Simulation summary

Crystal & Space group & Theory & Remark & ΔH$_{mix}$ relative to Nb$_3$AlCN$_3$ (Pmm2) and Ta$_3$AlCN$_3$ (Pmm2) [meV atom⁻¹] \\
\hline
AlCN$_3$NbTa$_2$ & Pmm2, #25 & MACE-MPA-0 (machine-learned potential) & doubtful: the cell and its end members may not have kept one structure & 0.978 \\